{"compound": "V5Cr4Ni", "space_group": "P4/mmm", "system": "(101) surface, 11.3 Å film", "method": "DFT (r2SCAN)", "surface energy [J/m2]": 3.25}
{"compound": "YbRu2Si2", "space_group": "I4/mmm", "system": "(100) surface, 6.2 Å film", "method": "BEEF-vdW", "work function φ [eV]": 4.49}
{"compound": "Ga2S2Te", "space_group": "I41md, #109", "system": "Sb replacing Te, on 1 of 8 sublattice sites", "method": "DFT (LDA)", "remark": "doubtful", "theoretical largest gap near E_F [eV]": 1.080}
{"compound": "HfSn3S3Se5", "space_group": "P3m1", "method": "r2SCAN+D3(BJ)", "cell length a [Å]": 3.749, "unit-cell edge length c [Å]": 24.49}
{"compound": "CuCoNiO4", "space_group": "Imma, #74", "system": "Cl replacing O (next to 1 Co, 1 Cu and 2 Ni), on 1 of 16 sublattice sites", "method": "DFT-PBEsol", "energy of substitution [eV]": 2.08}
{"compound": "La2Ir4Sn3Sb", "space_group": "C222, #21", "method": "BEEF-vdW", "DOS near E_F (about ±0.4 eV) [states/eV per atom]": 0.517}
{"compound": "A15 Ta3Au", "system": "Zn replacing Au, on 1 of 8 sublattice sites", "method": "vdW-DF3-opt2", "DOS near E_F (about ±0.4 eV) [states/eV per atom]": 1.050}
{"compound": "Ge2N2O", "space_group": "Cm", "system": "Ag substituting for Ge, 1 in 12", "method": "DFT (LDA)", "remark": "doubtful: it includes the strain energy of another functional's geometry", "energy of substitution [eV]": 7.09}
{"compound": "ScAg2Zn", "space_group": "Cmcm", "system": "(001) surface, 4.6 Å film", "method": "DFT-PBEsol", "theoretical band gap [eV]": 0.00}
{"compound": "MnGaGe", "space_group": "P4/nmm", "system": "Ni substituting for Ga, 1 in 8", "method": "HSEsol", "remark": "doubtful", "total spin moment m_s of the cell [μB]": 25.99}
{"compound": "LaCuAlSi2 (100)", "space_group": "I-4m2, #119", "system": "film 8.1 angstroms in thickness", "method": "DFT (LDA)", "work function φ [eV]": 3.95}
{"compound": "LaY3As4", "space_group": "Cmmm, #65", "system": "neutral antisite Y on the La sublattice, 32-atom simulation cell", "method": "DFT-PBEsol", "DOS near E_F (about ±0.4 eV) [states/eV per atom]": 0.135}
{"compound": "Pt4Ni3Al2", "space_group": "C2/m, #12", "system": "Pd replacing Pt (next to 4 Al, 4 Ni and 4 Pt), on 1 of 16 sublattice sites", "method": "vdW-DF", "remark": "doubtful: it includes the strain energy of another functional's geometry", "energy of substitution [eV]": 0.17}
{"compound": "Cd3Hg5O8", "space_group": "P1", "method": "r2SCAN+D3(BJ)", "conduction-band effective mass [m_e]": 1.07}
{"compound": "In2Sn2O7", "space_group": "C2/m, #12", "method": "hybrid DFT (HSE06)", "average distance from Sn to its 4 nearest neighbors [Å]": 1.960}
{"compound": "Pt4CuSe8", "space_group": "R-3m, #166", "system": "P replacing Se (3-fold site), on 1 of 16 sublattice sites", "method": "SevenNet-l3i5 (machine-learned potential)", "energy of substitution [eV]": -0.08}